{"formula": "pair of neutral Sc and Ti atoms in vacuum", "case": "lowest state found, classical two-body scattering using the repulsive portion of V(R), COM collision energy", "xc": "scalar-relativistic PBE0", "remark": "not checked against measurements", "momentum-transfer cross section at 100 eV [Å²]": 3.20, "momentum-transfer cross section at 300 eV [Å²]": 1.88, "momentum-transfer cross section at 1000 eV [Å²]": 0.967, "momentum-transfer cross section at 3000 eV [Å²]": 0.451}
{"formula": "pair of neutral Sn and Cs atoms in vacuum", "case": "lowest state found, classical two-body scattering using the repulsive portion of V(R), COM collision energy", "xc": "scalar-relativistic CCSD(T)", "remark": "not checked against measurements", "momentum-transfer cross section at 100 eV [Å²]": 6.16, "momentum-transfer cross section at 300 eV [Å²]": 3.83, "momentum-transfer cross section at 1000 eV [Å²]": 2.15, "momentum-transfer cross section at 3000 eV [Å²]": 1.14}
{"formula": "pair of neutral Si and Ag atoms in vacuum", "case": "lowest state found, classical two-body scattering using the repulsive portion of V(R), COM collision energy", "xc": "scalar-relativistic r2SCAN", "remark": "not checked against measurements", "momentum-transfer cross section at 100 eV [Å²]": 3.65, "momentum-transfer cross section at 300 eV [Å²]": 2.29, "momentum-transfer cross section at 1000 eV [Å²]": 1.17, "momentum-transfer cross section at 3000 eV [Å²]": 0.560}
{"formula": "pair of neutral Be and Mg atoms in vacuum", "case": "lowest state found, classical two-body scattering using the repulsive portion of V(R), COM collision energy", "xc": "scalar-relativistic r2SCAN", "remark": "not checked against measurements", "momentum-transfer cross section at 100 eV [Å²]": 1.46, "momentum-transfer cross section at 300 eV [Å²]": 0.700, "momentum-transfer cross section at 1000 eV [Å²]": 0.245, "momentum-transfer cross section at 3000 eV [Å²]": 0.0763}
{"formula": "pair of neutral P and Nb atoms in vacuum", "case": "lowest state found, classical two-body scattering using the repulsive portion of V(R), COM collision energy", "xc": "scalar-relativistic Hartree-Fock", "remark": "not checked against measurements", "momentum-transfer cross section at 100 eV [Å²]": 3.92, "momentum-transfer cross section at 300 eV [Å²]": 2.35, "momentum-transfer cross section at 1000 eV [Å²]": 1.14, "momentum-transfer cross section at 3000 eV [Å²]": 0.543}
{"formula": "pair of neutral Ne and Ca atoms in vacuum", "case": "lowest state found, classical two-body scattering using the repulsive portion of V(R), COM collision energy", "xc": "scalar-relativistic Hartree-Fock", "remark": "not checked against measurements", "momentum-transfer cross section at 100 eV [Å²]": 2.66, "momentum-transfer cross section at 300 eV [Å²]": 1.39, "momentum-transfer cross section at 1000 eV [Å²]": 0.654, "momentum-transfer cross section at 3000 eV [Å²]": 0.265}
{"formula": "pair of neutral Ni and Ge atoms in vacuum", "case": "lowest state found, classical two-body scattering using the repulsive portion of V(R), COM collision energy", "xc": "scalar-relativistic LDA", "remark": "not checked against measurements", "momentum-transfer cross section at 100 eV [Å²]": 3.50, "momentum-transfer cross section at 300 eV [Å²]": 2.26, "momentum-transfer cross section at 1000 eV [Å²]": 1.22, "momentum-transfer cross section at 3000 eV [Å²]": 0.615}
{"formula": "pair of neutral Cl and La atoms in vacuum", "case": "lowest state found, classical two-body scattering using the repulsive portion of V(R), COM collision energy", "xc": "scalar-relativistic Hartree-Fock", "remark": "not checked against measurements", "momentum-transfer cross section at 100 eV [Å²]": 4.92, "momentum-transfer cross section at 300 eV [Å²]": 2.91, "momentum-transfer cross section at 1000 eV [Å²]": 1.41, "momentum-transfer cross section at 3000 eV [Å²]": 0.683}
{"formula": "an isolated pair of neutral Na and Ba atoms", "case": "lowest electronic state found, classical scattering by the repulsive part of the potential, by centre-of-mass energy", "xc": "scalar-relativistic LDA", "remark": "not checked against measurements", "momentum-transfer cross section at 100 eV [Å²]": 3.92, "momentum-transfer cross section at 300 eV [Å²]": 2.23, "momentum-transfer cross section at 1000 eV [Å²]": 1.12, "momentum-transfer cross section at 3000 eV [Å²]": 0.526}
{"formula": "pair of neutral Mg and Kr atoms in vacuum", "case": "lowest state found, classical two-body scattering using the repulsive portion of V(R), COM collision energy", "xc": "scalar-relativistic MP2", "remark": "not checked against measurements", "momentum-transfer cross section at 100 eV [Å²]": 3.60, "momentum-transfer cross section at 300 eV [Å²]": 1.95, "momentum-transfer cross section at 1000 eV [Å²]": 0.957, "momentum-transfer cross section at 3000 eV [Å²]": 0.433}
{"formula": "pair of neutral K and Hf atoms in vacuum", "case": "lowest state found, classical two-body scattering using the repulsive portion of V(R), COM collision energy", "xc": "scalar-relativistic r2SCAN", "remark": "not checked against measurements", "momentum-transfer cross section at 100 eV [Å²]": 4.34, "momentum-transfer cross section at 300 eV [Å²]": 2.62, "momentum-transfer cross section at 1000 eV [Å²]": 1.40, "momentum-transfer cross section at 3000 eV [Å²]": 0.729}
{"formula": "pair of neutral P and As atoms in vacuum", "case": "lowest state found, classical two-body scattering using the repulsive portion of V(R), COM collision energy", "xc": "scalar-relativistic MP2", "remark": "not checked against measurements", "momentum-transfer cross section at 100 eV [Å²]": 3.41, "momentum-transfer cross section at 300 eV [Å²]": 1.96, "momentum-transfer cross section at 1000 eV [Å²]": 1.00, "momentum-transfer cross section at 3000 eV [Å²]": 0.468}